| compound | space group | method | result |
|---|---|---|---|
| In2Ni3Ge | P6/mmm, no. 191 | PBEsol | C33 234.7 GPa; C44 48.32 GPa; ν_VRH 0.321; isotropic aggregate V_P 4.889 km s⁻¹; transverse sound velocity v_t of the polycrystalline aggregate 2.508 km s⁻¹; Debye temperature from elastic constants 333.1 K |
| La3AsS2 | Immm, no. 71 | HSEsol | DOS near E_F (about ±0.2 eV) 0.348 states/eV per atom; Voigt–Reuss–Hill shear modulus 48.20 GPa; E_Hill 121.8 GPa; ν_VRH 0.263; isotropic aggregate V_P 5.029 km s⁻¹; transverse sound velocity v_t of the polycrystalline aggregate 2.852 km s⁻¹ |
| Zn3CdS2Te2 | R3m, no. 160 | PET-OMat-S (machine-learned potential) | average volume per atom 26.2 Å³ per atom |
| ordered MgSe0.5Te0.5 | R-3m, no. 166 | r2SCAN | computed minimum direct band gap 1.923 eV |